Simulation summary

Crystal & Symmetry & System & Method & Computed band gap [eV] \\
\hline
Pt2CuAl & P4/mbm & on the lattice of Pt2PdAl & GGA-PBEsol & 0.00 \\
tetragonal Li$_2$HgBr$_4$ & I-42m & external pressure of 1 GPa & M06 & 4.22 \\